Simulation summary

compound & space group & functional & remark & excess enthalpy over a mechanical mixture of P-3m1 BaAlP2O8 and P-3m1 BaAlAs2O8 [meV atom⁻¹] \\
\hline
AlBaAsPO8 & P3m1 & optB88-vdW & doubtful: it includes the strain energy of another functional's geometry & 14.34 \\